Formula, Case, Functional, Remark, O 1s BE shift (initial state only) vs. mean O BE of the defect-free film [eV], Initial-state oxygen 1s core-electron binding energy minus that of the same atom without the defect [eV]
amorphous InGaZnO4 generated with a cooling rate of 270 K/ps, "O atom (bonded to 2 Ga and 1 Zn; 3.57 Å from the defect) at an O vacancy (charge +2; the missing O was bonded to 1 In and 2 Zn; nearest metals Zn at 1.9 Å, Zn at 2.3 Å, In at 2.4 Å, Zn at 3.3 Å and In at 3.3 Å)", r²SCAN, "not checked against measurements; a learned potential made the glass; without the cell's charged background, about 0.2 eV higher per unit of positive charge; with the core hole its sign may differ", 0.40, -0.01